Q: What does ωB97M-V//ωB97X-D3(BJ) give for the reaction Rh(CO)(NO)(g) + e⁻ → Rh(NO)⁻(g) + CO⁺(g) + e⁻ (remark: not checked against measurements)?
A: The minimum energy thermochemically required for the reaction at 0 K is 15.13 eV.

Q: What does CCSD(T)//ωB97X-D3(BJ) give for the electron-induced loss of a singly charged bromine cation from gas-phase GeH3Br leaving neutral GeH3 and 2 free electrons (remark: not checked against measurements)?
A: The minimum energy thermochemically required for the reaction at 0 K is 15.14 eV.

Task: estimate the ωB97M-V//ωB97X-D3(BJ) result for the gas-phase DEA reaction e⁻ + CH → C + H⁻ (remark: not checked against measurements).
Answer: minimum energy thermochemically required for the reaction at 0 K 2.70 eV

Task: estimate the B2GP-PLYP-D3(BJ)//ωB97X-D3(BJ) result for gas-phase dissociative attachment (e + Ru(N2) → N2 + Ru⁻) (remark: not checked against measurements; an atom's spin-orbit lowering may be too small).
Answer: minimum energy thermochemically required for the reaction at 0 K -0.14 eV

Task: estimate the PBE0-D3(BJ)//ωB97X-D3(BJ) result for the gas-phase dissociative ionization e⁻ + BH2(tBu) → BH2 + tBu⁺ + 2 e⁻ (remark: not checked against measurements).
Answer: minimum energy thermochemically required for the reaction at 0 K 10.63 eV

Q: What does CCSD(T)//ωB97X-D3(BJ) give for the gas-phase dissociative electron attachment e⁻ + Si(allyl)Me3 → Si(allyl)Me2⁻ (rearranged) + CH3 (remark: not checked against measurements)?
A: The minimum energy thermochemically required for the reaction at 0 K is 2.82 eV.

Task: estimate the CCSD(T)//ωB97X-D3(BJ) result for the gas-phase dissociative electron attachment e⁻ + HfEt → Hf + C2H5⁻ (remark: not checked against measurements; an atom's spin-orbit lowering may be too small).
Answer: minimum energy thermochemically required for the reaction at 0 K 2.97 eV

Task: estimate the r2SCAN-D4//ωB97X-D3(BJ) result for the gas-phase dissociative electron attachment e⁻ + InBr2 → InBr + Br⁻ (remark: not checked against measurements).
Answer: minimum energy thermochemically required for the reaction at 0 K -1.66 eV

Q: What does B2GP-PLYP-D3(BJ)//ωB97X-D3(BJ) give for the gas-phase ion-pair formation e⁻ + RuMeCl → RuCl⁺ + CH3⁻ + e⁻ (remark: not checked against measurements; a ground state's spin is unsure)?
A: The minimum energy thermochemically required for the reaction at 0 K is 10.39 eV.

Task: estimate the PBE0-D3(BJ)//ωB97X-D3(BJ) result for the gas-phase ion-pair formation e⁻ + SiF3(OiPr) → SiF3⁻ + OiPr⁺ (rearranged) + e⁻ (remark: not checked against measurements).
Answer: minimum energy thermochemically required for the reaction at 0 K 8.55 eV

Q: What does PBE0-D3(BJ)//ωB97X-D3(BJ) give for the gas-phase dissociative electron attachment e⁻ + AlMe2(OCH2CF3) → AlMe2⁻ + OCH2CF3 (remark: not checked against measurements)?
A: The minimum energy thermochemically required for the reaction at 0 K is 4.13 eV.

Q: What does r2SCAN-D4//ωB97X-D3(BJ) give for the reaction Nb(OH)4(g) + e⁻ → Nb(OH)3(g) + OH⁺(g) + 2e⁻ (remark: not checked against measurements; a ground state's spin is unsure)?
A: The minimum energy thermochemically required for the reaction at 0 K is 17.73 eV.

Task: estimate the r2SCAN-D4//ωB97X-D3(BJ) result for the gas-phase dissociative electron attachment e⁻ + GeCl3(OSiMe3) → GeCl2(OSiMe3)⁻ + Cl (remark: not checked against measurements).
Answer: minimum energy thermochemically required for the reaction at 0 K 0.35 eV

Task: estimate the ωB97M-V//ωB97X-D3(BJ) result for the electron-induced dipolar dissociation of gaseous CF2Cl into Cl⁻ and CF2⁺ (remark: not checked against measurements).
Answer: minimum energy thermochemically required for the reaction at 0 K 9.82 eV

Q: What does CCSD(T)//ωB97X-D3(BJ) give for the gas-phase ion-pair formation e⁻ + VI → V⁺ + I⁻ + e⁻ (remark: not checked against measurements)?
A: The minimum energy thermochemically required for the reaction at 0 K is 6.71 eV.

Q: What does ωB97M-V//ωB97X-D3(BJ) give for the gas-phase dissociative electron attachment e⁻ + WSCl4 → WCl4⁻ + S (remark: not checked against measurements; unsure, as CCSD(T) disagrees)?
A: The minimum energy thermochemically required for the reaction at 0 K is 1.42 eV.

Task: estimate the PBE0-D3(BJ)//ωB97X-D3(BJ) result for the electron-induced loss of a singly charged oxygen cation from gas-phase MoOCl3 leaving neutral MoCl3 and 2 free electrons (remark: not checked against measurements).
Answer: minimum energy thermochemically required for the reaction at 0 K 19.66 eV

Task: estimate the r2SCAN-D4//ωB97X-D3(BJ) result for the gas-phase ion-pair formation e⁻ + Bi(vinyl)3 → Bi(vinyl)2⁺ + C2H3⁻ + e⁻ (remark: not checked against measurements).
Answer: minimum energy thermochemically required for the reaction at 0 K 8.71 eV

Task: estimate the B2GP-PLYP-D3(BJ)//ωB97X-D3(BJ) result for dissociative electron ionisation of an isolated SiF3(OH) molecule into SiF3⁺, neutral OH and 2 outgoing electrons (remark: not checked against measurements).
Answer: minimum energy thermochemically required for the reaction at 0 K 14.99 eV

Task: estimate the PBE0-D3(BJ)//ωB97X-D3(BJ) result for the gas-phase dissociative electron attachment e⁻ + YCl2(SMe) → YCl(SMe)⁻ + Cl (remark: not checked against measurements).
Answer: minimum energy thermochemically required for the reaction at 0 K 4.12 eV

Task: estimate the PBE0-D3(BJ)//ωB97X-D3(BJ) result for the NF⁺ + Cl + 2e⁻ channel in electron ionization of gaseous NFCl (remark: not checked against measurements).
Answer: minimum energy thermochemically required for the reaction at 0 K 14.46 eV

Q: What does B2GP-PLYP-D3(BJ)//ωB97X-D3(BJ) give for the gas-phase dissociative electron attachment e⁻ + CF3CHO → CF3 + HCO⁻ (parent molecule: trifluoroacetaldehyde) (remark: not checked against measurements)?
A: The minimum energy thermochemically required for the reaction at 0 K is 3.18 eV.

Task: estimate the ωB97M-V//ωB97X-D3(BJ) result for the gas-phase ion-pair formation e⁻ + tBu → CMe2⁺ + CH3⁻ + e⁻ (parent molecule: tert-butyl radical) (remark: not checked against measurements).
Answer: minimum energy thermochemically required for the reaction at 0 K 11.43 eV

Task: estimate the B2GP-PLYP-D3(BJ)//ωB97X-D3(BJ) result for the gas-phase dissociative ionization e⁻ + P(OMe)2 → P(OMe) + OCH3⁺ (rearranged) + 2 e⁻ (remark: not checked against measurements).
Answer: minimum energy thermochemically required for the reaction at 0 K 10.73 eV